Calculated properties

compound	system	functional	remark	quadrupole interaction constant C_Q of the ⁷¹Ga nucleus [MHz]
InGaZnO4 quenched into the amorphous state at 270 K ps⁻¹	Ga atom (bonded to 4 O; 3.92 Å from the defect) at an O vacancy holding one H (charge -1; as H on metal; the missing O was bonded to 1 In, 1 Ga and 2 Zn; nearest metals Zn at 1.8 Å, In at 2.0 Å, Ga at 2.2 Å, Zn at 2.3 Å and In at 3.4 Å)	LAK on r2SCAN geometries	such values missed their lab check; a learned potential made the glass; it may ionize in a larger cell; metals trap two of the electrons, and in HSE06 such forms are almost never as stable as charge +1; includes a lasting rearrangement of the glass; the sign means little, as η is near 1	-14.5